* 2H-aluminium nitride, Ti–Zn complex (TiAl–ZnAl), charge +1, spin 1/2, about Cs symmetry, nucleus: Ti with 4 N at 1.89 to 1.93 Å, part of the defect, 4.95 Å from the atom with the most spin: PBEsol on HSE06 geometries (remark: not checked against measurements) ⁴⁷Ti quadrupolar coupling constant 11.1 MHz
* the reaction CCHCHCHCC* → CCCHCHCC* + H* on Rh(100): harmonic transition-state theory on rev-vdW-DF2 (remark: this method missed its lab check on barriers) base-10 logarithm of the forward reaction rate constant in s⁻¹ at 200 °C 8.7, base-10 logarithm of the forward reaction rate constant in s⁻¹ at 300 °C 9.4, base-10 logarithm of the forward reaction rate constant in s⁻¹ at 400 °C 9.9, 300 °C reverse rate constant per site at unit coverages, log10(k/s⁻¹) 7.0